Computed values

Within PET-OMat-S (machine-learned potential), Sr₂Pd₄P₃ (space group I4̄m2, tetragonal) is found to have a bulk modulus of 94 GPa.
Zn₃CoTe₄O₁₂ (space group P1̄, triclinic) was studied in r2SCAN meta-GGA, where its net magnetic moment equals 0.15 μB/atom.
A neutral C interstitial in Y3O (space group P6322) (24-atom cell, Y-rich) was studied in r2SCAN meta-GGA, where its formation energy equals -0.72 eV.
The (10-11) surface of TiNi6Ge6 (space group P6/mmm) (3.8 Å film) was studied in DFT (PBEsol), where its work function equals 4.69 eV.